Simulation summary

HfGeO4 [Cmmm] | r²SCAN | average electron effective mass: 0.37 m0
BiSb3Se2TeS3 [No. 8] | PBE+D3(BJ) (remark: doubtful: the gap is so narrow that the bands may be inverted) | average electron effective mass: 0.39 m0
Bi2Sb2S3Te2Se [Cm], sheet, 2 layers | RPBE+D3 | average electron effective mass: 0.27 m0
Ti2GeO6 [No. 21] | GGA-PBE (remark: doubtful) | average electron effective mass: 1.58 m0
Ga3BAs4 [No. 215] | DFT-LDA | average electron effective mass: 0.24 m0
Ba4SeS3 [No. 221] | PBEsol+D3 | average electron effective mass: 0.39 m0
PtS2 [No. 164], 2D sheet, 1L nanosheet | PBE+D3(BJ) | average electron effective mass: 0.39 m0
TlF-I, 2D sheet, thickness of 4 layers | GGA-PBE | average electron effective mass: 0.33 m0
InAl2N3 [No. 36] | r2SCAN+D3(BJ) | average electron effective mass: 0.28 m0
InGaSe2 [No. 186] | PBE+D3(BJ) | average electron effective mass: 0.08 m0
3R-MoS2 [No. 160], 2D sheet, thickness of 4 layers | optB86b-vdW | average electron effective mass: 0.73 m0
In2GaSc3N6 [No. 157] | GGA-PBE | average electron effective mass: 0.20 m0
GaAlTe2 [No. 156] | MS2 | average electron effective mass: 0.36 m0
YScIn4Al2N8 [Fmm2] | r²SCAN | average electron effective mass: 0.15 m0
ε-MoO3, 2D sheet, 1L nanosheet | rVV10 | average electron effective mass: 0.66 m0
Cd12Se9TeS2 [No. 8] | GGA-PBE | average electron effective mass: 0.06 m0
YSc2In3N6 [No. 12] | GGA-PBE | average electron effective mass: 0.20 m0
BN [No. 187], 2D sheet, thickness of 4 layers | GGA-PBEsol | average electron effective mass: 0.53 m0
In2Te5 [No. 87] | GGA-PBEsol | average electron effective mass: 0.30 m0
Ba3SrS6 [No. 44] | GGA-PBEsol | average electron effective mass: 0.60 m0
WMoO6 [Pmn21] | GGA-PBE | average electron effective mass: 0.76 m0
Li8SeS3O16 [No. 1] | GGA-PBE | average electron effective mass: 1.60 m0
Al4Te2SeS, 2D sheet | GLLB-SC | average electron effective mass: 0.52 m0
SnBiSbTe4 [R3m] | rev-vdW-DF2 (remark: doubtful: the gap is so narrow that the bands may be inverted) | average electron effective mass: 0.10 m0
CaCu2O2 [No. 141] | GGA-PBE | average electron effective mass: 0.27 m0
Cd3WN4 [Pmn21] | r²SCAN | average electron effective mass: 0.74 m0
CuI [P3m1] | PBE+D3(BJ) | average electron effective mass: 0.21 m0 [measured: CuI (F-43m): electron mass = 0.33 m_e]
Ga4AlP2As3 [No. 8] | GGA-PBEsol | average electron effective mass: 0.08 m0
Sr4HfZrSn2O12 [I4/m] | GGA-PBEsol | average electron effective mass: 0.46 m0
CrOCl [Pmmn] | r²SCAN (remark: doubtful) | average electron effective mass: 1.50 m0
SnGeSeTe [P21/m] | LDA (VWN) (remark: doubtful) | average electron effective mass: 0.18 m0
ScNbO4 [No. 119] | GGA-PBEsol (remark: doubtful) | average electron effective mass: 0.46 m0